Simulation summary

DFT-PBE predicts that ilmenite TiFeO3 (remark: doubtful: it includes the strain energy of another functional's geometry) has a formation enthalpy of -2.22 eV/atom. Experiment gives TiFeO3 (R-3) a formation enthalpy of -295.55 kcal/mol (298 K). GFN1-xTB (tight binding) predicts that HfSi5N8 (I-4) has a volume per atom of 11.0 Å^3/atom. HSE06@PBE predicts that Cs2PdI2F4 (C2/m) (-1.2% biaxial strain in the (010) plane) has a theoretical direct band gap of 1.264 eV. r2SCAN+rVV10 gives InB2N3 (Amm2) (remark: doubtful: it includes the strain energy of another functional's geometry) a formation enthalpy of -0.41 eV/atom. DFT-PBEsol gives PdNi3Ge4 (Pm) (at 5 GPa) a length of lattice vector a of 5.380 Å, a b lattice parameter of 3.429 Å, a unit-cell edge length c of 5.801 Å, a theoretical density of 8.892 g/cm3, an avg. NN distance rNN of 2.345 Å and a min. Ni–1NN distance of 2.280 Å. MACE-MPA-0 (machine-learned potential) predicts that CuZn4O5 (R3m) has a second-order elastic constant C44 of 26.09 GPa, a ν (Hill average) of 0.379, a polycrystalline longitudinal sound velocity of 5.580 km s⁻¹, an aggregate shear-wave velocity VS of 2.461 km s⁻¹ and an elastic Debye temperature θD of 358.1 K. DFT-r2SCAN gives In2GaAlO6 (Cm) (+1% biaxial strain in the (001) plane) a reciprocal of the direction-averaged inverse hole effective mass of 2.412 m_0, a strain-induced change in total energy of 1.561 meV atom⁻¹ and an avg. in-plane stress (+ = tension) of 2.384 GPa. HSE06@PBE gives GeSi2O6 (C222) (+3% uniaxial strain along [001], other dimensions held) a theoretical direct band gap of 6.533 eV. revTPSS predicts that V2TaMoS8 (P-6m2) (+2.25% biaxial strain in the (0001) plane) has an electronic density of states near the Fermi level (within about 0.4 eV) of 0.386 states/eV per atom, a degree of spin polarisation around EF of -22.76 % and a largest on-site spin moment of 0.856 μ_B. PBE0@PBE gives SrSnBr4 (P4/nmm) (at 2 GPa) a theoretical direct band gap of 4.304 eV. DFT-PBE gives TiPtSi (F-43m) (-2.4% biaxial strain in the (001) plane, other dimensions held) a low-frequency dielectric constant of 22.3. PBE+D3(BJ) gives rock-salt InTe (-3% uniaxial strain along [001]) a lowest q = 0 optical phonon frequency ν_opt (minus sign if imaginary) of 75.95 1/cm. DFT-PBEsol gives SnHfO4 (P-421m) an electron effective mass m* of 0.39 m_0. DFT-PBE gives AgInTeSe (I212121) a volume per atom of 31.9 Å^3/atom. DFT-PBEsol predicts that CsAu3Se2 (P-3m1) has a bulk modulus B of 13 GPa. non-SCC DFTB (tight binding) gives cubic diamond (C) (-2% uniaxial strain along [001]) a theoretical bandgap energy of 7.27 eV. Experiment gives unstrained C (diamond, Fd-3m) a band gap of 5.48 eV (0 K).